crystal  method  remark  stretched Si-F bond length in the TS geometry (bond breaking) [Å]  absolute value of the transition-state imaginary frequency, frozen slab [cm⁻¹]  q_ads(TS), net Bader charge [e]  ZPE difference between transition state and initial state [eV]
elementary step *SiF₄ → *SiF₃ + *F on the Si/Ti-terminated (131) facet of TiSi₂ (C54 structure, a < b < c)  rev-vdW-DF2  DFT didn't follow the whole path  1.64  131  -0.24  -0.03